* wurtzite GaN with La on 8.33% of the cation sites, (0001) film at -1% biaxial strain, one quasi-random Ga44La4N48 cell, lowest unconstrained path found for polarization reversal in 48 formula units: DFT (r2SCAN) (remark: not checked against measurements) energy barrier for polarization reversal 81.6 meV per formula unit
* CoSi2(111) (bare, Si-Co-Si termination), surface Si atom (bonded to 3 Co and Si, and to Cl and Ti of the adsorbate; level with the adsorbate-free surface's top heavy atom) beside reacted TiCl4 (split into Cl3Ti (on Co and Si) and Cl (on Co and Si)), areal coverage of 0.91 per square nanometer: r²SCAN ΔSCF on r²SCAN+rVV10 geometries (remark: its lab check passed, but had no case like this; other products may be lower) Si 2p3/2 BE (vs. EF, one-point calibration to experiment) 99.61 eV, Si 2p3/2 BE shift from the substrate signal 0.22 eV, initial-state part of BE(Si 2p3/2) − BE(substrate Si 2p3/2) 0.26 eV, final-state relaxation term in BE(Si 2p3/2) − BE(substrate Si 2p3/2) -0.04 eV
* H-terminated Si0.5Ge0.5(100)-(2×1) (one H per dimer atom), C atom (in C4H9O; bonded to 2 H and 2 C; one of 2 alike) of reacted butanal (turned into C4H9O (with H from the slab, on Si)), areal coverage of 0.82 per square nanometer: r²SCAN ΔSCF on r²SCAN+rVV10 geometries (remark: not checked against measurements; one random arrangement of the alloy; other products may be lower) core-level C 1s binding-energy shift (relative to C bonded to 2 H and 2 C in gaseous butanal, 1.52 and 1.52 Å from its heavy neighbours) -1.68 eV, initial-state part of the C 1s shift (relative to C bonded to 2 H and 2 C in gaseous butanal, 1.52 and 1.52 Å from its heavy neighbours) -0.07 eV, final-state (screening) part of the C 1s shift (relative to C bonded to 2 H and 2 C in gaseous butanal, 1.52 and 1.52 Å from its heavy neighbours) -1.61 eV
* reaction cyclo[CH(O)CHCHCHCH]* → (Cp)* + O* on Rh(111) precovered with 9.9 O per nm², in-plane cell area 1.01 nm²: RPBE//rev-vdW-DF2 (remark: the layer rearranges into a higher form than its reference, and a lower one may exist; the search may have missed a lower arrangement of the layer) intrinsic activation energy of the surface step, from the adsorbed reactant 1.26 eV, Ea,rev (from separately adsorbed products) 1.34 eV, ETS(covered) − ETS(clean), both relative to the gas phase 2.96 eV
* gas-phase reaction [ZnCl(NEt2)]2 → 2 ZnCl(NEt2): CCSD(T)//PBE0-D3(BJ) (remark: not checked against measurements) ΔH_298K of dissociation 194.0 kJ mol⁻¹
* Si3Ge (P-4m2) at a substitutional Al doping level of 1.5×10²¹/cm³ (4.17% of Si positions), ordered alloy, periodic array of neutral dopants, site beside 2 Si and 2 Ge, at the undoped r2SCAN lattice, site symmetry mm2, no spin-orbit coupling: TASK on r²SCAN geometries (remark: the same calculation in HSE06 missed its lab check; another form is close in energy, and other methods may prefer it) rigid-band c-axis hole optical mass of the dopant-free host at the same carrier concentration 0.344 mₑ, rigid-band basal-plane (⊥ c) hole optical mass of the dopant-free host at the same carrier concentration 0.343 mₑ
* the Σ3 (11-1)/(-1-15)[1-10] asymmetric tilt grain boundary in rock-salt TaC: RPBE (remark: not checked against measurements) separation energy 3.78 J/m²
* wurtzite-structure (B4) CoO(0001) with 5.7 bridging OH per nm², standing in for the native oxide of cobalt, MoCl5 adsorbed on a full inhibitor layer of butanethiol (bound by BuSH + OH* → C4H9S* + H2O; 5.7 per nm²), less one molecule per cell,, A = 1.40 nm² per cell: r²SCAN+rVV10 (remark: not checked against measurements; it binds more strongly between the inhibitors; its electronic state is in doubt; the adsorbed precursor has a lower state, perhaps behind a barrier; the adsorbed precursor is ionized, so this holds only at about one per cell) molecular adsorption energy (negative if bound) -1.08 eV
* AlH(CH3)(ads) → Al(CH3)(ads) + H(ads) on Al3Sc(111) with mixed Al/Sc termination: rev-vdW-DF2 (remark: this method missed its lab check; no saddle was found on the path) Ea along the proposed path (from the adsorbed reactant) 0.40 eV
* low-cristobalite SiO2(101) with surface Si–CH3 species at an areal density of 4.9 nm⁻², surface O atom (bonded to 2 Si, and to Al of the adsorbate; 1.5 Å below the adsorbate-free surface's top heavy atom) beside intact adsorbed AlCl3, areal coverage of 0.61 per square nanometer: HSE06 ΔSCF on r²SCAN+rVV10 geometries (remark: its lab check passed, but had no case like this) O 1s core ionization energy (relative to the vacuum level of the surface with no adsorbate, calibrated using one experimental peak) 538.27 eV, O 1s BE shift from the substrate signal 1.52 eV
* clean Si(001)-(2×1) apart from the reaction site, reaction PH2* → PH* + H* (decomposition of an adsorbed fragment; the group's H moves to a surface Si atom that is two bonds from its site, and its P atom bonds to a surface Si atom that is two bonds from its site) at the two atoms of one dimer (Si-PH2 and Si-H), A = 2.36 nm² per surface cell: HSE06-D3(BJ)//r²SCAN+rVV10 (remark: not checked against measurements; a bare dimer is flat rather than buckled in some state) reaction energy to the product, at the best site found -0.54 eV
* amorphous mixed oxide of indium, gallium and zinc in the atomic proportions 3:2:1, In atom (neighbours O at 2.06, 2.07, 2.10, 2.10 and 2.48 Å; nearest metal Ga at 3.02 Å; 2.33 Å from the defect) at an O vacancy (charge +1; the missing O was bonded to 3 In and 1 Ga; nearest metals Ga at 1.5 Å, In at 1.9 Å, In at 2.3 Å, In at 2.9 Å and Ga at 3.7 Å): LAK on r²SCAN geometries (remark: a learned potential made the glass; this form is never the stable one in HSE06) local s spin magnetization inside the PAW sphere -0.002 electrons, spin-up minus spin-down p occupancy of the atom's PAW sphere -0.002 electrons, on-site d spin population (PAW sphere) 0.004 electrons